Computed values

Compound  Case  Method  Remark  BE(Zn 2p3/2) relative to E_vac of the surface prior to adsorption (single-line experimental calibration) [eV]
fluorinated wurtzite ZnO(10-10), with 11.9 F per nm²  surface Zn atom (bonded to O and 2 F, and to O of the adsorbate; 0.9 Å below the adsorbate-free surface's top heavy atom) beside intact adsorbed MeOH, coverage 0.75 per nm²  PBEsol ΔSCF on r2SCAN+rVV10 geometries  its lab check passed, but had no case like this; the surface is metastable, as it has a lower form; its calibration, in a metal, may not carry over  1027.67